DFT results

Calculations on Ni2TiO4 [Fd-3m] with r2SCAN+U yield a formation energy from the elements of -2.12 eV/atom.
With r2SCAN, we obtain for Mg3MnScN4 [P2/m] a V/N of 11.9 A^3/atom.
With r2SCAN, we obtain for MnBe6Al2 [Imm2] a V/N of 9.6 A^3/atom.
With r2SCAN, we obtain for GeMgN2 [R-3m] a formation energy from the elements of -0.48 eV/atom.